Simulation summary

CoGaRhO4 (P4122) | r2SCAN+U shifted to the HSE06 gap | long-wavelength index of refraction 2.18 | clamped-ion dielectric permittivity ε(∞) 4.77 | n(589 nm) 2.25 | static electronic birefringence 0.012 | birefringence value (Δn) at λ = 589 nm 0.017 | Abbe coefficient 22
Ba2Mg2Bi3 (C2/m) | r2SCAN+rVV10 shifted to the HSE06 gap | long-wavelength index of refraction 3.47 | clamped-ion dielectric permittivity ε(∞) 12.0 | n(589 nm) 3.99 | static electronic birefringence 0.313 | birefringence value (Δn) at λ = 589 nm 0.433 | direct absorption onset at α = 1 μm⁻¹ 0.86 eV
BaCu2ZrSe4 (I222) | r2SCAN+rVV10 shifted to the HSE06 gap | long-wavelength index of refraction 2.65 | clamped-ion dielectric permittivity ε(∞) 7.03 | n(589 nm) 3.09 | static electronic birefringence 0.053 | birefringence value (Δn) at λ = 589 nm 0.264 | direct absorption onset at α = 1 μm⁻¹ 2.03 eV
AgPd2O3 (P-3m1) | r2SCAN shifted to the HSE06 gap | long-wavelength index of refraction 3.27 | clamped-ion dielectric permittivity ε(∞) 10.7 | n(589 nm) 4.55 | static electronic birefringence 0.485 | birefringence value (Δn) at λ = 589 nm 1.307 | direct absorption onset at α = 1 μm⁻¹ 1.40 eV
Na3Sm2TbTe6 (C2/m) | r2SCAN+rVV10 shifted to the HSE06 gap | long-wavelength index of refraction 2.64 | clamped-ion dielectric permittivity ε(∞) 6.96 | n(589 nm) 3.01 | static electronic birefringence 0.177 | birefringence value (Δn) at λ = 589 nm 0.330 | direct absorption onset at α = 1 μm⁻¹ 2.77 eV
C26H30Cl2F2N4O2Pd (P-1) | r2SCAN+rVV10 shifted to the HSE06 gap | long-wavelength index of refraction 1.77 | clamped-ion dielectric permittivity ε(∞) 3.12 | n(589 nm) 1.81 | static electronic birefringence 0.236 | birefringence value (Δn) at λ = 589 nm 0.270 | Abbe coefficient 24
SrPb2I6 (C2/m) | r2SCAN shifted to the HSE06 gap+SOC | long-wavelength index of refraction 2.32 | clamped-ion dielectric permittivity ε(∞) 5.37 | n(589 nm) 2.54 | static electronic birefringence 0.074 | birefringence value (Δn) at λ = 589 nm 0.137 | direct absorption onset at α = 1 μm⁻¹ 2.67 eV
PuTiF6 (P-1) | r2SCAN+U shifted to the HSE06 gap | long-wavelength index of refraction 1.55 | clamped-ion dielectric permittivity ε(∞) 2.41 | n(589 nm) 1.58 | static electronic birefringence 0.045 | birefringence value (Δn) at λ = 589 nm 0.055 | Abbe coefficient 22
LuTiO3 (Cc) | r2SCAN+U shifted to the HSE06 gap | long-wavelength index of refraction 2.40 | clamped-ion dielectric permittivity ε(∞) 5.76 | n(589 nm) 2.65 | static electronic birefringence 0.354 | birefringence value (Δn) at λ = 589 nm 0.632 | direct absorption onset at α = 1 μm⁻¹ 1.75 eV
SiP (C2/m) | r2SCAN+rVV10 shifted to the HSE06 gap | long-wavelength index of refraction 3.00 | clamped-ion dielectric permittivity ε(∞) 9.02 | n(589 nm) 3.31 | static electronic birefringence 0.214 | birefringence value (Δn) at λ = 589 nm 0.242 | direct absorption onset at α = 1 μm⁻¹ 2.31 eV
A-site-ordered perovskite LaMn3Cr4O12 | r2SCAN+U shifted to the HSE06 gap | long-wavelength index of refraction 2.30 | clamped-ion dielectric permittivity ε(∞) 5.27 | n(589 nm) 2.39 | Abbe coefficient 17 | direct absorption onset at α = 1 μm⁻¹ 3.31 eV | calculated absorption edge offset above E_g 0.00 eV
Ba3NdIrO6 (R-3c) | r2SCAN shifted to the HSE06 gap | long-wavelength index of refraction 2.15 | clamped-ion dielectric permittivity ε(∞) 4.64 | n(589 nm) 2.24 | static electronic birefringence 0.143 | birefringence value (Δn) at λ = 589 nm 0.179 | Abbe coefficient 16
BaSr2As2 (P-3m1) | r2SCAN+rVV10 shifted to the HSE06 gap | long-wavelength index of refraction 2.57 | clamped-ion dielectric permittivity ε(∞) 6.61 | n(589 nm) 3.08 | static electronic birefringence 0.043 | birefringence value (Δn) at λ = 589 nm 0.002 | direct absorption onset at α = 1 μm⁻¹ 2.16 eV
ZrSeSBr2 (P-1) | r2SCAN+rVV10 shifted to the HSE06 gap | long-wavelength index of refraction 2.36 | clamped-ion dielectric permittivity ε(∞) 5.58 | n(589 nm) 2.55 | static electronic birefringence 0.071 | birefringence value (Δn) at λ = 589 nm 0.097 | direct absorption onset at α = 1 μm⁻¹ 2.31 eV
Li6CaI8 (Fm-3m) | r2SCAN+rVV10 shifted to the HSE06 gap | long-wavelength index of refraction 2.00 | clamped-ion dielectric permittivity ε(∞) 3.98 | n(589 nm) 2.05 | Abbe coefficient 25 | direct absorption onset at α = 1 μm⁻¹ 5.23 eV | calculated absorption edge offset above E_g 0.06 eV
NaLi2PdF8 (P2/m) | r2SCAN shifted to the HSE06 gap | long-wavelength index of refraction 1.61 | clamped-ion dielectric permittivity ε(∞) 2.59 | n(589 nm) 1.64 | static electronic birefringence 0.144 | birefringence value (Δn) at λ = 589 nm 0.166 | Abbe coefficient 26